Task: estimate the PBEsol result for a neutral In vacancy in CuPt-ordered GaInAs2 (R3m) (28-atom cell, from the pure elements).
Answer: ΔEf 2.85 eV